{"formula": "amorphous HfO2 with 6.7 OH/nm²", "case": "reaction [C4H9S]* + Y(MeCp)3 → MeCp* + [C4H9S]Y(MeCp)2 (Y(MeCp)3 = tris(methylcyclopentadienyl)yttrium) at a full inhibitor layer of butanethiol (bound by BuSH + OH* → C4H9S* + H2O; 3.3 per nm²), 1.19 nm² supercell", "xc": "rev-vdW-DF2//r2SCAN+rVV10", "remark": "not checked against measurements; crowded by its periodic images; from a constrained structure, not a true saddle; one patch of a glass that a learned potential made", "activation energy from the adsorbed state [eV]": 1.44}
{"formula": "bare TiN(100)", "case": "reaction Ir(acac)3 → IrC5H7O2* + C5H7O2* + C5H7O2* (in which further bonds part too; Ir(acac)3 = tris(acetylacetonato)iridium), 1.78 nm² cell", "xc": "r2SCAN+rVV10", "remark": "this method missed its lab check on barriers; a structure isn't fully relaxed; the adsorbed molecule has a nearly broken bond", "activation energy from the adsorbed state [eV]": 0.28}
{"formula": "amorphous Si3N4 with 4.3 NH2 and 4.3 NH per nm², carrying the product of N-H* + MoO2(acac)2 → N-MoO2(acac)* + Hacac", "case": "reaction MoO2(acac)* + H2 → MoHO2* + Hacac, 2.33 nm² supercell", "xc": "HSE06-D3(BJ)//r2SCAN+rVV10", "remark": "not checked against measurements; its edge-sharing tetrahedra may be unusually reactive; one patch of a glass that a learned potential made; the precursor's own reaction is doubtful; the reference surface relaxed to a lower form; the slab has a lower form", "activation energy from the adsorbed state [eV]": 1.41, "E_TS − E(separated reactants) [eV]": 1.33, "ΔE, separated reactants → adsorbed products [eV]": 0.91, "net reaction energy with reactants and products at infinite separation [eV]": 1.21, "reaction energy for desorption of the gaseous product [eV]": 0.30}
{"formula": "Si(110) at 1 ML H coverage (one H on every top-layer Si)", "case": "reaction Si-H* + Hf(MeCp)2Me(OMe) → Si-Hf(MeCp)2(OMe)* + CH4 (Hf(MeCp)2Me(OMe) = methoxo(methyl)bis(methylcyclopentadienyl)hafnium), 1.25 nm² supercell", "xc": "rev-vdW-DF2//r2SCAN+rVV10", "remark": "r2SCAN+rVV10 missed its lab check on barriers", "activation energy from the adsorbed state [eV]": 1.43, "E_TS − E(separated reactants) [eV]": 0.86}
{"formula": "methylated amorphous SiO2 (a model of SiOCH), with 2.8 Si-CH3 and 1.4 OH per nm², carrying the product of O-H* + MoCp2H2 → O-MoH2(C5H5)* + CpH", "case": "reaction MoH2(C5H5)* + H2 → MoH3* + CpH, 1.45 nm² supercell", "xc": "HSE06-D3(BJ)//r2SCAN+rVV10", "remark": "not checked against measurements; a higher saddle may lie on the way; an unconfirmed saddle; one patch of a glass that a learned potential made; the slab may have a lower form", "activation energy from the adsorbed state [eV]": 0.87, "E_TS − E(separated reactants) [eV]": 0.60}
{"formula": "W(110), with half a layer of O in threefold hollows (2×1)", "case": "reaction C4H9S* → C4H8 + S* + H* at a full inhibitor layer of butanethiol (bound by BuSH → C4H9S* + ½ H2; 5.3 per nm²), 1.70 nm² cell", "xc": "rev-vdW-DF2//r2SCAN+rVV10", "remark": "r2SCAN+rVV10 missed its lab check on layers' densities and losses; a higher saddle may lie on the way", "E_a [eV]": 1.74}
{"formula": "O-Ru(C5H5)*-bearing amorphous Al2O3 (7.2 OH per nm²) from O-H* + Ru(C5H5)2 → O-Ru(C5H5)* + C5H6", "case": "reaction Ru(C5H5)* + H2 → RuH* + CpH, 1.11 nm² supercell", "xc": "r2SCAN+rVV10", "remark": "not checked against measurements; a bond of the adsorbed molecule is much longer than in the gas; a lower path may exist; one patch of a glass that a learned potential made; the slab has a lower form", "activation energy from the adsorbed state [eV]": 1.31}
{"formula": "OH-covered wurtzite CoO(0001) (5.7 bridging OH/nm²) as a model for the native oxide on Co", "case": "reaction C3H9OSi* + H2O → C3H10OSi + OH* at a full inhibitor layer of (dimethylamino)trimethylsilane (bound by SiMe3(NMe2) + H* → SiC3H9* + C2H7N; 2.8 per nm²), 1.40 nm² supercell", "xc": "rev-vdW-DF2//r2SCAN+rVV10", "remark": "r2SCAN+rVV10 missed its lab check on layers' densities and losses; a higher saddle may lie on the way; includes a rearrangement of the surface; the saddle may be that of another motion; the top comes before the co-reactant splits; this method nearly closes the oxide's gap", "activation energy from the adsorbed state [eV]": 0.75}
{"formula": "Si0.5Ge0.5(100)-(2×1) slab with one Cl adsorbed on each atom of the surface dimers", "case": "reaction Cl* + Si3H8 → H* + SiH(SiH3)2Cl, 1.22 nm² supercell", "xc": "ωB97M-V//r2SCAN+rVV10", "remark": "r2SCAN+rVV10 missed its lab check on barriers; one random arrangement of the alloy", "activation energy from the adsorbed state [eV]": 1.36, "E_TS − E(separated reactants) [eV]": 0.98}
{"formula": "clean (0001) surface of cobalt", "case": "reaction Hf(OiPr)4 → C12H27HfO4* + H* (by C-H scission; Hf(OiPr)4 = tetraisopropoxohafnium), 1.47 nm² supercell", "xc": "rev-vdW-DF2//r2SCAN+rVV10", "remark": "r2SCAN+rVV10 missed its lab check on barriers", "activation energy from the adsorbed state [eV]": 0.79, "E_TS − E(separated reactants) [eV]": -1.16}